DFT results

Within HSE06, the CdS2Se2Zn3(010) surface (Cm, monoclinic) (7.9 Å slab) is found to have a mean nearest-neighbour distance of 2.352 Å, a geometric slab thickness excluding atomic radii of 6.553 Å and a min. internuclear distance of 2.267 Å.
the AlPd2Sr(11-20) surface (R-3m, rhombohedral) (8.7 Å slab) was studied in r2SCAN, where its mean nearest-neighbour distance equals 2.671 Å, its geometric slab thickness excluding atomic radii equals 6.581 Å and its min. internuclear distance equals 2.484 Å.
the I5In2Tl3(100) surface (C2/m, monoclinic) (14.0 Å slab) was studied in HSE06, where its mean nearest-neighbour distance equals 3.288 Å, its geometric slab thickness excluding atomic radii equals 12.67 Å and its min. internuclear distance equals 3.192 Å.
A (001) film of MnO2 (manganese(IV) oxide) (t ≈ 10 Å, outermost O atoms replaced with S) was studied in PBEsol, where its mean nearest-neighbour distance equals 1.900 Å, its height difference Δz between the highest and lowest atoms equals 11.75 Å and its shortest interatomic distance between a substituted site and the remainder of the film equals 2.202 Å.
Within r2SCAN, the AgBiMg(001) surface (P4/nmm, tetragonal) (6.9 Å slab) is found to have a mean nearest-neighbour distance of 2.928 Å, a geometric slab thickness excluding atomic radii of 4.214 Å and a min. internuclear distance of 2.846 Å.
The (001) surface of ScAgSe2 (P212121) (13.1 Å film) was studied in HSE06, where its mean nearest-neighbour distance equals 2.635 Å, its geometric slab thickness excluding atomic radii equals 12.69 Å and its min. internuclear distance equals 2.507 Å.
Within r2SCAN, the (100) surface of CeS2 (cerium disulfide) (P4/nmm, tetragonal) (4.0 Å slab) is found to have a mean nearest-neighbour distance of 2.738 Å, a geometric slab thickness excluding atomic radii of 2.550 Å and a min. internuclear distance of 2.738 Å.
The (110) surface of Zn2OSe (I-42d) (7.2 Å film) was studied in HSE06, where its mean nearest-neighbour distance equals 2.046 Å, its geometric slab thickness excluding atomic radii equals 6.115 Å and its min. internuclear distance equals 1.872 Å.
Within r2SCAN, the Pb2S3Se3Sn4(110) surface (P2/m, monoclinic) (10.8 Å slab) is found to have a mean nearest-neighbour distance of 2.720 Å, a geometric slab thickness excluding atomic radii of 9.889 Å and a min. internuclear distance of 2.550 Å.
the Al2La3Mg(110) surface (P4/mmm, tetragonal) (10.6 Å slab) was studied in r2SCAN, where its mean nearest-neighbour distance equals 3.237 Å, its geometric slab thickness excluding atomic radii equals 8.547 Å and its min. internuclear distance equals 3.166 Å.
the delafossite CoO2Pd(11-20) surface (R-3m, rhombohedral) (8.4 Å slab) was studied in PBEsol, where its mean nearest-neighbour distance equals 1.886 Å, its geometric slab thickness excluding atomic radii equals 7.016 Å and its min. internuclear distance equals 1.807 Å.
The (100) surface of VCoPtPd (I-4m2) (3.7 Å film) was studied in PBEsol (remark: doubtful), where its mean nearest-neighbour distance equals 2.455 Å, its geometric slab thickness excluding atomic radii equals 2.585 Å and its min. internuclear distance equals 2.391 Å.
the Ga6RhSr2(10-10) surface (P-3m1, trigonal) (20.8 Å slab) was studied in PBEsol, where its mean nearest-neighbour distance equals 2.686 Å, its geometric slab thickness excluding atomic radii equals 19.40 Å and its min. internuclear distance equals 2.503 Å.
the half-Heusler PtScSn(110) surface (4.5 Å slab) was studied in r2SCAN, where its mean nearest-neighbour distance equals 2.586 Å, its geometric slab thickness excluding atomic radii equals 2.476 Å and its min. internuclear distance equals 2.515 Å.
the AgRh2Sr6(10-10) surface (P-31m, trigonal) (12.7 Å slab) was studied in r2SCAN, where its mean nearest-neighbour distance equals 2.774 Å, its geometric slab thickness excluding atomic radii equals 10.42 Å and its min. internuclear distance equals 2.612 Å.
Within r2SCAN, the (11-20) surface of Hf2AlN (R-3m) (7.9 Å film) is found to have a mean nearest-neighbour distance of 2.336 Å, a geometric slab thickness excluding atomic radii of 6.314 Å and a min. internuclear distance of 2.099 Å.
the AuCaSr2(001) surface (Pnma, orthorhombic) (10.7 Å slab) was studied in r2SCAN, where its mean nearest-neighbour distance equals 3.070 Å, its geometric slab thickness excluding atomic radii equals 9.647 Å and its min. internuclear distance equals 2.819 Å.
A (110) film of Ag5Zr3 (t ≈ 7 Å, outermost Ag atoms replaced with Zn) was studied in PBEsol, where its mean nearest-neighbour distance equals 2.789 Å, its height difference Δz between the highest and lowest atoms equals 4.776 Å and its shortest interatomic distance between a substituted site and the remainder of the film equals 2.715 Å.
Within r2SCAN, the InPd2Y2(100) surface (P4/mbm, tetragonal) (3.8 Å slab) is found to have a mean nearest-neighbour distance of 2.752 Å, a geometric slab thickness excluding atomic radii of 2.318 Å and a min. internuclear distance of 2.731 Å.
Within HSE06, the Ba2O2S2Si(010) surface (P2_1/m, monoclinic) (12.1 Å slab) is found to have a mean nearest-neighbour distance of 2.040 Å, a geometric slab thickness excluding atomic radii of 10.81 Å and a min. internuclear distance of 1.615 Å.
Within r2SCAN, the Au5Pd4Sc(001) surface (P-1, triclinic) (18.2 Å slab) is found to have a mean nearest-neighbour distance of 2.758 Å, a geometric slab thickness excluding atomic radii of 17.03 Å and a min. internuclear distance of 2.603 Å.
A sheet of P (elemental phosphorus) (P-3m1, trigonal) (1-layer) was studied in rev-vdW-DF2, where its mean nearest-neighbour distance equals 2.267 Å, its height difference Δz between the highest and lowest atoms equals 1.249 Å and its length of lattice vector a equals 3.276 Å.
the GeHfNi(110) surface (F-43m, cubic) (8.2 Å slab) was studied in r2SCAN, where its mean nearest-neighbour distance equals 2.442 Å, its geometric slab thickness excluding atomic radii equals 6.172 Å and its min. internuclear distance equals 2.403 Å.
the ScSnSr(100) surface (P4/nmm, tetragonal) (4.8 Å slab) was studied in r2SCAN, where its mean nearest-neighbour distance equals 3.037 Å, its geometric slab thickness excluding atomic radii equals 2.833 Å and its min. internuclear distance equals 2.885 Å.
Within HSE06, the BaCa3Se4(110) surface (P4/mmm, tetragonal) (15.3 Å slab) is found to have a mean nearest-neighbour distance of 2.964 Å, a geometric slab thickness excluding atomic radii of 12.96 Å and a min. internuclear distance of 2.876 Å.
Within r2SCAN, the (11-20) surface of Zr4ZnInC2 (P-6m2) (8.3 Å film) is found to have a mean nearest-neighbour distance of 2.346 Å, a geometric slab thickness excluding atomic radii of 6.628 Å and a min. internuclear distance of 2.154 Å.
Within HSE06, the HfMg2O4(100) surface (C2/m, monoclinic) (10.6 Å slab) is found to have a mean nearest-neighbour distance of 1.950 Å, a geometric slab thickness excluding atomic radii of 8.590 Å and a min. internuclear distance of 1.898 Å.
Within PBEsol, the (010) surface of AgTeI (C2/m) (8.4 Å film) is found to have a mean nearest-neighbour distance of 2.685 Å, a geometric slab thickness excluding atomic radii of 6.571 Å and a min. internuclear distance of 2.613 Å.
the Co3Cu3Ta2(010) surface (Cm, monoclinic) (9.0 Å slab) was studied in PBEsol, where its mean nearest-neighbour distance equals 2.464 Å, its geometric slab thickness excluding atomic radii equals 7.258 Å and its min. internuclear distance equals 2.381 Å.
Within r2SCAN, the (110) surface of Ir3Co4Pt (P4mm) (5.6 Å film) is found to have a mean nearest-neighbour distance of 2.502 Å, a geometric slab thickness excluding atomic radii of 4.019 Å and a min. internuclear distance of 2.359 Å.
Within r2SCAN, the Mg6Sn3Sr2(10-10) surface (P-62m, hexagonal) (7.5 Å slab) is found to have a mean nearest-neighbour distance of 2.988 Å, a geometric slab thickness excluding atomic radii of 5.754 Å and a min. internuclear distance of 2.838 Å.
the Ir3Rh(0001) surface (P6_3/mmc, hexagonal) (11.0 Å slab) was studied in r2SCAN, where its mean nearest-neighbour distance equals 2.692 Å, its geometric slab thickness excluding atomic radii equals 8.837 Å and its min. internuclear distance equals 2.687 Å.